crystal  space group  system  method  remark  surface energy per unit area [J m-2]
(1 0 0)-oriented ScGdGe surface  I4/mmm  8.4 Å slab  DFT (PBEsol)  -  1.35
(0 1 0)-oriented monoclinic scandium oxyfluoride surface  P21/c  7.7 Å slab  DFT (r2SCAN)  -  2.22
Ca2NCl (calcium nitride chloride)  P63/mmc  (11-20) surface plane, 3.6 Å slab  DFT (r2SCAN)  -  0.77
(1 0 0)-oriented Zn2CdS3 surface  Imm2  9.7 Å slab  vdW-DF3-opt2  doubtful: it includes the strain energy of another functional's geometry  0.57